Calculated properties

| Formula | Case | Functional | Remark | Result |
|---|---|---|---|---|
| interstitial C near the interface between nitrided SiO$_{2}$ and the polar faces of 4H-SiC | 5.6 Å into the amorphous SiO2 from interface 2, the C face, (000-1), of 4H-SiC against nitrided SiO2, bonded to 2 O + 1 Si at charge +2, bonded to 1 O + 2 Si at charge -2 | HISS | one site in one model; includes a wider rearrangement of the stack; not converged with the cell's size; the same calculation in HSE06 missed its lab check | spacing of the (q/q−1) and (q+1/q) charge transition levels, U_eff = ε(q/q−1) − ε(q+1/q), at q = +1 -0.32 eV |
| amorphous In-Ga-Zn oxide (In:Ga:Zn = 3:2:1) | In atom (with a share of the trapped electrons; neighbours O at 2.15, 2.25, 2.37 and 2.55 Å; nearest metal In at 3.16 Å; 2.63 Å from the defect) at interstitial H (charge -1; as a hydroxyl; nearest metals In at 2.6 Å, Ga at 2.6 Å, In at 2.6 Å, In at 2.6 Å and Ga at 2.9 Å) | r2SCAN meta-GGA | not checked against measurements; a learned potential made the glass; it may ionize in a larger cell; metals trap two of the electrons, and in HSE06 such forms are almost never as stable as charge +1; without the cell's charged background, about 0.2 eV higher per unit of positive charge; with the core hole its sign may differ | initial-state In 1s core-level binding energy shift relative to the In average in the defect-free film 0.26 eV; initial-state ΔBE(In 1s) vs. the same atom without the defect -0.18 eV |